At the BEEF-vdW level, KGaTe₂ (I4/mcm, no. 140) (remark: without LO-TO splitting) shows a highest zone-center phonon of 203 cm⁻¹.
According to DFT-PBEsol, Mg4LaGa3 (P4/mmm) has a bulk modulus of 54 GPa.